{"compound": "CaDy₁₄ZrSe₆S₁₈", "space_group": "C2", "system": "gap: G0W0, wavelength: 589, thickness: 500", "method": "r2SCAN with independent particles and G0W0's gap, at long wavelengths", "long-wavelength refractive index (IPA)": 2.34, "static birefringence Δn (IPA)": 0.074}
{"compound": "Hf2O3Se", "space_group": "P21", "system": "gap: HSE06, wavelength: 589, thickness: 500", "method": "r2SCAN+rVV10 with independent particles and HSE06's gap, at long wavelengths", "long-wavelength refractive index (IPA)": 2.38, "static birefringence Δn (IPA)": 0.099}
{"compound": "Ti₅WO₁₃", "space_group": "C2", "system": "gap: HSE06, wavelength: 589, thickness: 500", "method": "r2SCAN with independent particles and HSE06's gap, at long wavelengths", "long-wavelength refractive index (IPA)": 2.43, "static birefringence Δn (IPA)": 0.106}
{"compound": "SrHg₃Ti₄O₁₂", "space_group": "R3̄", "system": "gap: HSE06, wavelength: 450, thickness: 500", "method": "r2SCAN with independent particles and HSE06's gap, at long wavelengths", "long-wavelength refractive index (IPA)": 2.42, "static birefringence Δn (IPA)": 0.016}
{"compound": "Ag2CoFeO4", "space_group": "R-3m", "system": "gap: HSE06, wavelength: 193, thickness: 500", "method": "r2SCAN+U with independent particles and HSE06's gap, at long wavelengths", "long-wavelength refractive index (IPA)": 2.61, "static birefringence Δn (IPA)": 0.130}
{"compound": "IrAlSi₆", "space_group": "R3̄", "system": "gap: HSE06, wavelength: 633, thickness: 500", "method": "r2SCAN with independent particles and HSE06's gap, at long wavelengths", "long-wavelength refractive index (IPA)": 4.52, "static birefringence Δn (IPA)": 0.102}
{"compound": "LiPr₂FeO₆", "space_group": "P2₁/c", "system": "gap: own, wavelength: 633, thickness: 200", "method": "r2SCAN with independent particles and r2SCAN's gap, at long wavelengths", "long-wavelength refractive index (IPA)": 2.71, "static birefringence Δn (IPA)": 0.019}
{"compound": "LiCu₄B₁₀C₁₀N₁₀I₅", "space_group": "P1", "system": "gap: HSE06, wavelength: 589, thickness: 500", "method": "r2SCAN+rVV10 with independent particles and HSE06's gap, at long wavelengths", "long-wavelength refractive index (IPA)": 2.48, "static birefringence Δn (IPA)": 0.892}
{"compound": "Ta₂O₃Cl₃", "space_group": "Cmmm", "system": "gap: HSE06, wavelength: 605, thickness: 500", "method": "r2SCAN with independent particles and HSE06's gap, at long wavelengths", "long-wavelength refractive index (IPA)": 1.94, "static birefringence Δn (IPA)": 0.204}
{"compound": "Li₂Nb₄O₁₁", "space_group": "R3c", "system": "gap: HSE06, wavelength: 589, thickness: 500", "method": "r2SCAN with independent particles and HSE06's gap, at long wavelengths", "long-wavelength refractive index (IPA)": 2.20, "static birefringence Δn (IPA)": 0.051}